Calculations on a freestanding (110)-oriented rutile TiO₂ (P42/mnm) film 6 cation layers thick (2×1 cell, bare, doped with 1 Zr for Ti per 38 Å² cell, dopants in the second cation layer) with one-shot HSE06 on r²SCAN+rVV10 orbitals and geometries (remark: the same calculation in r2SCAN+rVV10 missed its lab check) yield a segregation energy from the film's middle (negative if favorable) of -0.045 eV per Zr.